DFT results

Q: What does GGA-PBEsol give for Co<sub>4</sub>CuTi [F-43m, no. 216]?
A: The density of electronic states g(E) within roughly 0.2 eV on either side of the Fermi level is 1.345 states/eV per atom, the near-E<sub>F</sub> spin polarization is -61.96 %, the Voigt–Reuss–Hill shear modulus is 83.89 GPa, the VRH Young's modulus is 219.4 GPa, the elastic stiffness coefficient c<sub>11</sub> is 282.9 GPa and the elastic stiffness coefficient c<sub>12</sub> is 144.1 GPa.

Task: estimate the GGA-PBEsol result for Co<sub>2</sub>Pt<sub>2</sub>Rh<sub>3</sub> [R3m, no. 160].
Answer: density of electronic states g(E) within roughly 0.2 eV on either side of the Fermi level 1.421 states/eV per atom, near-E<sub>F</sub> spin polarization -7.70 % and largest single-site spin moment (m<sub>max</sub>) 1.824 Bohr magnetons

Task: estimate the GGA-PBEsol result for Cu<sub>2</sub>Mg<sub>3</sub>Zn [Cmmm, no. 65].
Answer: density of electronic states g(E) within roughly 0.2 eV on either side of the Fermi level 0.308 states/eV per atom

Q: What does r²SCAN give for BW<sub>2</sub> [I4/mcm, no. 140]?
A: The density of electronic states g(E) within roughly 0.2 eV on either side of the Fermi level is 0.535 states/eV per atom.

Q: What does DFT-LDA give for Co<sub>2</sub>Cu<sub>3</sub>Mo [P-6m2, no. 187]?
A: The density of electronic states g(E) within roughly 0.2 eV on either side of the Fermi level is 1.096 states/eV per atom, the near-E<sub>F</sub> spin polarization is -48.13 %, the largest single-site spin moment (m<sub>max</sub>) is 1.518 Bohr magnetons and the orbital contribution to the magnetic moment of the most magnetic element is 0.088 Bohr magnetons.

Q: What does r²SCAN give for GeOs<sub>3</sub> [Pm-3m, no. 221]?
A: The density of electronic states g(E) within roughly 0.2 eV on either side of the Fermi level is 1.011 states/eV per atom, the average Fermi velocity is 3.691 10⁵ m/s, the near-E<sub>F</sub> spin polarization is -4.33 % and the largest single-site spin moment (m<sub>max</sub>) is 0.671 Bohr magnetons.

Q: What does GGA-PBEsol give for VWCN [P3m1] (on the lattice of NbWCN)?
A: The density of electronic states g(E) within roughly 0.2 eV on either side of the Fermi level is 0.639 states/eV per atom.

Task: estimate the AM05 result for ScHfGa4 [F-43m].
Answer: density of electronic states g(E) within roughly 0.2 eV on either side of the Fermi level 0.360 states/eV per atom

Q: What does WC give for OPb<sub>2</sub>S [Pmma, no. 51]?
A: The density of electronic states g(E) within roughly 0.2 eV on either side of the Fermi level is 0.053 states/eV per atom.

Q: What does r2SCAN+SOC give for NpH2 [Fm-3m] (+1.6% biaxial strain in the (001) plane) (remark: not the ground state)?
A: The density of electronic states g(E) within roughly 0.2 eV on either side of the Fermi level is 0.885 states/eV per atom, the largest single-site spin moment (m<sub>max</sub>) is 3.303 Bohr magnetons and the highest atom-resolved orbital moment m<sub>L</sub> in absolute value is 1.461 Bohr magnetons.

Task: estimate the r2SCAN+rVV10 result for Se<sub>6</sub>SnTaTi [P3m1, no. 156].
Answer: density of electronic states g(E) within roughly 0.2 eV on either side of the Fermi level 0.328 states/eV per atom, Voigt–Reuss–Hill shear modulus 24.15 GPa, VRH Young's modulus 59.71 GPa, elastic stiffness coefficient c<sub>11</sub> 127.2 GPa, elastic stiffness coefficient c<sub>12</sub> 31.40 GPa and elastic stiffness coefficient c<sub>13</sub> 11.68 GPa

Task: estimate the rev-vdW-DF2 result for Br<sub>4</sub>KOOs [C2/m, no. 12].
Answer: density of electronic states g(E) within roughly 0.2 eV on either side of the Fermi level 0.936 states/eV per atom

Task: estimate the GGA-PBEsol result for Nb<sub>4</sub>PdPt<sub>5</sub> [P4/mmm, no. 123].
Answer: density of electronic states g(E) within roughly 0.2 eV on either side of the Fermi level 0.677 states/eV per atom, Voigt–Reuss–Hill shear modulus 111.0 GPa, VRH Young's modulus 290.1 GPa, elastic stiffness coefficient c<sub>11</sub> 439.9 GPa, elastic stiffness coefficient c<sub>12</sub> 115.1 GPa and elastic stiffness coefficient c<sub>13</sub> 183.9 GPa

Task: estimate the GGA-PBEsol result for CuMgSTe [P4/mmm, no. 123] (at 3 gigapascals).
Answer: density of electronic states g(E) within roughly 0.2 eV on either side of the Fermi level 0.400 states/eV per atom and average Fermi velocity 5.514 10⁵ m/s

Task: estimate the DFT-LDA result for gamma′-Co<sub>3</sub>Ti (uniaxially strained by +1.5% along [111]).
Answer: density of electronic states g(E) within roughly 0.2 eV on either side of the Fermi level 1.482 states/eV per atom, average Fermi velocity 2.243 10⁵ m/s, largest single-site spin moment (m<sub>max</sub>) 0.000 Bohr magnetons and near-E<sub>F</sub> spin polarization -75.21 %

Q: What does HISS give for BaHgZn<sub>2</sub> [R3m, no. 160] (cell parameters taken from BaMgZn<sub>2</sub>)?
A: The density of electronic states g(E) within roughly 0.2 eV on either side of the Fermi level is 0.595 states/eV per atom and the average Fermi velocity is 5.209 10⁵ m/s.